First-principles data

compound & symmetry & case & theory & remark & result \\
\hline
fragmentation of surface-bound SiI$_3$N(CH$_3$)$_2$ into surface-bound N(CH$_3$)$_2$ and SiI$_3$ on the Si-terminated (021) plane of C49-type TiSi$_2$ (a shortest, b longest) & - & - & harmonic transition-state theory on rev-vdW-DF2 & this method missed its lab check on barriers; the surface itself rearranges; an adsorbate has partly split; only an estimate, as no saddle converged & log10 of the backward rate constant in s⁻¹ (300 °C, per site at unit coverages) -8.2 \\
AlH$_2$I on Al-terminated Al$_3$Ta(110) & - & - & detailed balance with unit sticking on RPBE//rev-vdW-DF2 & the same calculation in rev-vdW-DF2 missed its lab check on binding energies & log10 of the desorption rate constant in s⁻¹ (200 °C) 0.1; log10 of the desorption rate constant in s⁻¹ (300 °C) 3.1; log10 of the desorption rate constant in s⁻¹ (400 °C) 5.2 \\
neutral N atom interacting with a neutral Pb atom in vacuum & - & pair energy minus the sum of the isolated-atom energies, lowest state found & scalar-relativistic r2SCAN & not checked against measurements & interaction energy (0.5 Å apart) 926.1 eV; interaction energy (0.6 Å apart) 519.4 eV; interaction energy (0.7 Å apart) 303.0 eV \\
wurtzite ZnO & P63mc & Zr on Zn's site, charge +2, no free-carrier scattering, 1e20 defects/cm³ & PBEsol (partly with r2SCAN force constants) + T-matrix and Boltzmann transport & the same calculation in r2SCAN missed its lab check on dopants that give free carriers; the defect's scattering is probably a little low; the change in the bonds probably reaches beyond the atoms calculated & lattice thermal conductivity at 300 K (perpendicular to c) 30.4 W/(m K); lattice thermal conductivity at 300 K (along c) 27.8 W/(m K) \\
indium gallium oxide (amorphous, 1 In per 1 Ga) & - & O atom (bonded to 2 In and 1 Ga; 2.89 Å from the defect) at an O vacancy (charge 0; the missing O was bonded to 2 In and 1 Ga; nearest metals In at 1.8 Å, In at 2.3 Å, Ga at 3.0 Å, Ga at 3.1 Å and Ga at 3.3 Å) & r2SCAN & not checked against measurements; a learned potential made the glass; with the core hole its sign may differ & initial-state O 1s binding-energy shift (relative to its element's mean in the defect-free film) 0.26 eV; initial-state O 1s binding-energy shift (relative to the same atom without the defect) 0.00 eV \\
antipolar Pbca-Hf$_{0.5}$Zr$_{0.5}$O$_2$ with 3.12% of the host cations replaced by germanium & - & σ = 0, single SQS configuration, Zr$_{16}$Hf$_{15}$GeO$_{64}$ & HSE06 on r2SCAN+rVV10 geometries & not checked against measurements & energy relative to the polar Pca21 phase 6.2 meV per formula unit \\
free-standing monolayer 1T-PtSe2 & - & - & HSE06 & - & theoretical band gap 1.98 eV \\
4H-SiC & P63mc & O migration by the interstitial mechanism, path: the lowest for long-range travel within one plane, charge -2 & r2SCAN & unreliable, as a carrier is only weakly bound; not checked against measurements & slope of the migration barrier with tensile biaxial strain in the (001) plane -67 meV/%; slope of the migration barrier with tensile strain under uniaxial stress along [100] (minimum over orientations) -113 meV/%; slope of the migration barrier with tensile strain under uniaxial stress along [100] (maximum over orientations) 48 meV/% \\
Zn and Zr co-doped wurtzite AlN (16.7% and 16.7% of cation sites, respectively) & - & (0001) film, equibiaxial strain +2%, one SQS realization (Al$_{32}$Zn$_8$Zr$_8$N$_{48}$), single polarization domain & r2SCAN & not checked against measurements & elastic constant C11 292 GPa; elastic constant C12 122 GPa; elastic constant C13 115 GPa; elastic constant C33 224 GPa; elastic constant C44 103 GPa \\
quartz (silica) & P3$_2$21 & F$_{\mathrm{i}}$–F$_{\mathrm{i}}$ complex, charge -1, spin 1/2, about C1 symmetry, nucleus: F with 1 Si at 1.70 Å, part of the defect, 2.46 Å from the atom with the most spin & HSE06 & this charge is never the stable one; HSE06, which gave the structure, may spread the hole too far & net spin on the atom (in its Voronoi cell) -0.001 electrons \\
an extra Si atom in amorphous W4N & - & relaxed from the largest voids, mean over sites & PBEsol on r2SCAN geometries & not checked against measurements; a learned potential made the glass & solution energy (against bulk Si) 0.13 eV \\
gas-phase dissociative ionization e⁻ + TaCl4(OiPr) → TaCl3(OiPr)⁺ + Cl + 2 e⁻ & - & - & PBE0-D3(BJ)//ωB97X-D3(BJ) & not checked against measurements & thermochemical threshold energy at 0 K 10.15 eV \\